Within r2SCAN+rVV10, polar orthorhombic Pca2₁ HfO$_{2}$ with Al on an Hf site paired with a vacant O site at the 180° domain wall on (010) (with the tetragonal pattern reversed and the polar layers in register, which is locally Pbca, charge +1, defect at (0, 0, 0) and (-0.25, -0.25, 0.25) of the non-polar parent's cell, 3-fold O site, one defect per 53 Å² of wall) is found to have a shortest bond length of Al at its most favorable position at the domain wall of 1.81 Å, a Q$_{B}$(Al), lowest-energy site at the wall of 2.59 e, a shortest bond distance around Al in the more stable domain of 1.82 Å and an Al Bader charge in the more stable domain of 2.58 e.
Within r2SCAN+rVV10, Al in place of Hf at the 180° domain wall on (010) in polar orthorhombic (Pca21) Hf0.5Zr0.5O2 (with the tetragonal pattern reversed and the polar layers in register, which is locally Pbca, cations ordered in planes that alternate along c, charge -1, defect at (0, 0, 0) of the non-polar parent's cell, one defect per 53 Å² of wall) is found to have a shortest bond length of Al at its most favorable position at the domain wall of 1.84 Å, a Q$_{B}$(Al), lowest-energy site at the wall of 2.59 e, a shortest bond distance around Al in the more stable domain of 1.84 Å and an Al Bader charge in the more stable domain of 2.59 e.
polar orthorhombic Pca2₁ ZrO$_{2}$ with Al on an Zr site paired with a vacant O site at the 180° domain wall on (100) (with the tetragonal pattern reversed and the polar layers in register, charge +1, defect at (0, 0, 0) and (-0.25, -0.25, 0.25) of the non-polar parent's cell, 3-fold O site, one defect per 51 Å² of wall) was studied in r2SCAN+rVV10, where its shortest bond length of Al at its most favorable position at the domain wall equals 1.87 Å, its Q$_{B}$(Al), lowest-energy site at the wall equals 2.59 e, its shortest bond distance around Al in the more stable domain equals 1.83 Å and its Al Bader charge in the more stable domain equals 2.58 e.
Within r2SCAN+rVV10, Al dopant on the Ga sublattice at the (21$\bar{3}$0)-plane 180° domain wall in wurtzite GaN (an IDB* with a kink every 2½ cells, whose step moves those kinks, charge 0, one defect per 87 Å² of wall) is found to have a shortest bond length of Al at its most favorable position at the domain wall of 1.86 Å, a Q$_{B}$(Al), lowest-energy site at the wall of 2.50 e, a shortest bond distance around Al in the more stable domain of 1.89 Å and an Al Bader charge in the more stable domain of 2.50 e.
Al dopant on the Zn sublattice at the (11$\bar{2}$0)-plane 180° domain wall in wurtzite ZnO (the armchair inversion boundary, charge +1, one defect per 116 Å² of wall) was studied in r2SCAN+rVV10, where its shortest bond length of Al at its most favorable position at the domain wall equals 1.78 Å, its Q$_{B}$(Al), lowest-energy site at the wall equals 2.56 e, its shortest bond distance around Al in the more stable domain equals 1.79 Å and its Al Bader charge in the more stable domain equals 2.56 e.